Computed values

When a Cr-on-Si substitution in 3C-silicon carbide [No. 216] (3C polytype, charge +1, spin 1/2, about D2d symmetry) is calculated with PBEsol on HSE06 geometries, the combined contribution of all carbon atoms to the net spin magnetisation is -0.16 electrons, the combined contribution of all chromium atoms to the net spin magnetisation is 1.08 electrons and the combined contribution of all silicon atoms to the net spin magnetisation is 0.08 electrons.